Computed values

lithium metatantalate (LiTaO3) (R3c, #161) (LiNbO3-type phase, uniaxially strained normal to (11-20), no Poisson relaxation) was studied in r2SCAN, where its longitudinal modulus (at small strain) equals 249 GPa. Within r2SCAN, tantalum(III) nitride (TaN) (P-6m2, #187) (WC-type phase, uniaxially strained normal to (10-10), no Poisson relaxation) is found to have a longitudinal modulus (at small strain) of 677 GPa. Within r2SCAN, Si (Fd-3m) (in uniaxial strain normal to (111), lateral lattice held) is found to have a longitudinal modulus (at small strain) of 208 GPa. molybdenum (Mo) (Im-3m, #229) (uniaxial strain ⊥ (110), zero transverse strain) was studied in r2SCAN, where its longitudinal modulus (at small strain) equals 427 GPa.